First-principles data

Calculations on ZrTiMoCu [F-43m] with EAM (force field) yield a GH of 47.12 GPa, a Young's modulus E in the Hill approximation of 126.3 GPa, an elastic stiffness c11 of 165.8 GPa, an elastic stiffness c12 of 114.3 GPa, an elastic stiffness c44 of 70.56 GPa and a VRH Poisson's ratio of 0.340.
With optB86b-vdW, we obtain for Pt2NiRu5 [I4/mmm] a computed band gap Eg of 0.00 eV.
With MACE-MPA-0+D3(BJ) (machine-learned potential), we obtain for Ga2GeSe [I-42d] (at 8 GPa) (remark: without LO-TO splitting) an ω_max(Γ) of 314 1/cm.
With HSE06, we obtain for CdAlInO₄ [Imma, No. 74] an atomic volume of 12.1 A^3/atom.
With r²SCAN, we obtain for SiGe₃O₈ [P4̄, No. 81] (+1.2% isotropic strain within the (001) plane) an atomic volume of 15.8 A^3/atom.
With GGA-PBEsol, we obtain for RbNa2Sc3Se6 [Cm] (remark: doubtful) an electron effective mass of 0.77 m0.
Calculations on RuCoGa₂ [P4/mmm, No. 123] with GGA-PBEsol yield a bulk elastic modulus of 214 GPa.
With HSE06+D3(BJ), we obtain for In₃GaSe₂S₂ [R3m, No. 160] (-1.5% [112̄0] uniaxial strain) a computed direct gap Eg,dir of 1.604 eV, an E_strained − E_unstrained of 1.394 meV per atom and a stress along the uniaxial loading direction (positive for tension) of -1.182 GPa.
With optPBE-vdW, we obtain for InGaZnO₄ [R3m, No. 160] (-2% isotropic strain within the (0001) plane) an atomic volume of 12.0 A^3/atom.
With HSEsol, we obtain for HgCd₃STe₃ [Amm2, No. 38] a computed band gap Eg of 0.42 eV.
With HSE06, we obtain for Ba₄S₃O [C2/m, No. 12] a computed direct gap Eg,dir of 3.160 eV.
Calculations on TlZnInCl₆ [P312, No. 149] with r²SCAN yield a formation energy per atom of -1.34 eV/atom.
Calculations on ScAlCO [P6₃mc, No. 186] (+1.6% [11̄00] uniaxial strain) with HSE06 yield a computed direct gap Eg,dir of 3.382 eV.
Calculations on Ta2AuZn [Cmm2] with GGA-PBEsol yield a D(E) averaged from about 0.2 eV below to about 0.2 eV above EF of 0.579 states/eV per atom, a ⟨vF⟩ of 4.881 10⁵ m/s, a GH of 47.21 GPa, a Young's modulus E in the Hill approximation of 130.1 GPa, an unscreened plasma energy averaged over polarisation directions of 5.378 eV and an orientationally averaged ρλ figure of merit of 10.49 10⁻¹⁶ Ω m².
With GGA-PBEsol, we obtain for Ta2GeSi3 [C2] an atomic volume of 14.7 A^3/atom.
Calculations on Sr₂TeBr₂ [R3̄m, No. 166] (+2.25% [0001] uniaxial strain) with rev-vdW-DF2 (remark: without LO-TO splitting) yield an ω_max(Γ) of 159 1/cm.